First-principles data

[r2SCAN on HSE06 geometries] m-ZrO2, niobium substitutional on zirconium complexed with a germanium substitutional on zirconium, charge 0, spin 1/2, about C1 symmetry, nucleus: Nb with 7 O at 1.94 to 2.30 Å, part of the defect, 3.88 Å from the atom with the most spin (remark: not checked against measurements; this charge is never the stable one): quadrupole coupling eQVzz/h of ⁹³Nb = -73.1 MHz
[B3LYP-D4/C-PCM] fourth intermediate in the aqueous cleavage of the Si-O bond of SiF3-OTi(OH)3 (a cluster model of a silicate of Ti) by HF, 3 further explicit waters, etchant at 1 mol/L, associative path; at this point: adduct: Si-O distance (bond to the leaving group) = 1.883 Å
[LAK on r2SCAN geometries] amorphous In-Ga oxide (In:Ga = 1:1), In atom (bonded to 6 O; 3.98 Å from the defect) at an O vacancy holding two H (charge +2; as one H on metal and a hydroxyl; the missing O was bonded to 3 Ga; nearest metals Ga at 1.9 Å, Ga at 2.0 Å, Ga at 2.4 Å, In at 3.3 Å and Ga at 3.3 Å) (remark: such values missed their lab check, which had only other elements; a learned potential made the glass): quadrupole coupling C_Q of ¹¹⁵In = 115 MHz
[transition-state theory on RPBE//r2SCAN+rVV10] unpassivated surface of amorphous Al2O3, etch step CCl4(g) → CCl3 (near the surface, with no covalent bond to it) + Cl (on 1 Al), with the surface's Al-O formed, where the CCl3 is held as a cation (CCl4 breaking its C-Cl bond), in-plane cell area of 1.11 nm² (remark: not checked against measurements; one patch of a glass that a learned potential made): log10 of the rate of crossing the barrier in s⁻¹ (from the gas at 1 Torr, per free site, 250 °C) = -6.0, log10 of the rate of crossing the barrier in s⁻¹ (from the gas at 1 Torr, per free site, 600 °C) = -2.9
[r2SCAN+rVV10//rev-vdW-DF2] the reaction SiCl4* → SiCl3* + Cl* on Si-terminated NiSi2(111) precovered with 8.7 Cl per nm², 1.15 nm² cell (remark: the same calculation in rev-vdW-DF2 missed its lab check on clean surfaces' barriers; the barrier may be too high, as the path starts above the reactants' lowest state; the surface itself rearranges; the layer rearranges into a higher form than its reference, and a lower one may exist; the barrier may be too low, as DFT didn't follow the whole path): energy of the transition state relative to the gas-phase reactant = 2.98 eV
[r2SCAN] amorphous InZnO_x (In/Zn = 1/2), Zn atom (bonded to 5 O; 3.99 Å from the defect) at an O vacancy (charge +2; the missing O was bonded to 3 Zn; nearest metals Zn at 2.1 Å, Zn at 2.2 Å, Zn at 2.8 Å, Zn at 2.8 Å and Zn at 3.2 Å) (remark: not checked against measurements; a learned potential made the glass; without the cell's charged background, about 0.2 eV higher per unit of positive charge; with the core hole its sign may differ): initial-state Zn 1s binding-energy shift (relative to its element's mean in the defect-free film) = -0.14 eV, initial-state Zn 1s binding-energy shift (relative to the same atom without the defect) = -0.10 eV
[PBEsol] Ba,W-codoped polar orthorhombic Hf0.5Zr0.5O2 (Pca2₁) with 6.25% Ba and 6.25% W on the cation sites, no applied stress, random alloy modelled by one Hf14Zr14Ba2W2O64 SQS, single-domain, axis convention: 1 the longest axis, 3 parallel to P on the fluorite-referenced branch (remark: not checked against measurements; uncertain, as one strain is very soft): piezoelectric constant d33 = -3.3 pm/V, piezoelectric constant d31 = -7.5 pm/V, piezoelectric constant d32 = -1.0 pm/V, piezoelectric constant d15 = -4.2 pm/V, piezoelectric constant d24 = 10.3 pm/V
[harmonic transition-state theory on RPBE//rev-vdW-DF2] reaction Cu(acac)2* → Cu(acac)* + acac* on Al-terminated θ-CuAl2(001) precovered with 1.6 acac per nm², 1.83 nm² cell, acac: acetylacetonate (remark: the surface itself rearranges; the layer rearranges into a higher form than its reference, and a lower one may exist; an adsorbed state may be short-lived; it may split as it lands; the saddle has no imaginary mode on a rigid slab; the saddle is mainly another motion than the bond's breaking; may be too fast, as any rise to the separated fragments isn't counted): log10 of the forward rate constant in s⁻¹ (200 °C) = 13.0, log10 of the forward rate constant in s⁻¹ (300 °C) = 13.1, log10 of the forward rate constant in s⁻¹ (400 °C) = 13.1
[DD-RSH-CAM] AlGaSb2 [P-4m2], erbium substitutional on aluminum, atomically ordered alloy: only stable charge = 0.00 e
[LAK ΔSCF on r2SCAN geometries] amorphous InZnO_x (In/Zn = 2/1), Zn atom (with a share of the trapped electrons; neighbours O at 1.94, 2.05 and 2.08 Å; nearest metal Zn at 2.41 Å; 1.74 Å from the defect) at an O vacancy with one H 3.7 Å away (charge -1; as H on metal; the missing O was bonded to 1 In and 2 Zn; the metals nearest to the vacant site are Zn at 1.7 Å, In at 1.8 Å, Zn at 1.8 Å, Zn at 3.0 Å and In at 3.4 Å) (remark: not checked against measurements; a learned potential made the glass; it may ionize in a larger cell; metals trap two of the electrons, and in HSE06 such forms are almost never as stable as charge +1; without the cell's charged background, about 0.2 eV higher per unit of positive charge): core-level Zn 2p binding-energy shift (relative to its element's mean in the defect-free film) = -0.25 eV
[r2SCAN] non-crystalline In2O3, In atom (bonded to 6 O; 3.68 Å from the defect) at an O vacancy with one H 2.8 Å away (charge -1; as H on metal; the missing O was bonded to 4 In; the metals nearest to the vacant site are In at 1.8 Å, In at 2.1 Å, In at 2.1 Å, In at 2.6 Å and In at 3.7 Å) (remark: such values missed their lab check, which had only other elements; a learned potential made the glass; it may ionize in a larger cell; metals trap two of the electrons, and in HSE06 such forms are almost never as stable as charge +1): quadrupole coupling C_Q of ¹¹⁵In = 291 MHz, field-gradient asymmetry η = 0.33
[RPBE//rev-vdW-DF2] RuCl3* → RuCl2* + Cl* on Al/Ru-terminated RuAl(110) (remark: this method puts whole depositions too far uphill): reaction energy (each species adsorbed separately) = -0.59 eV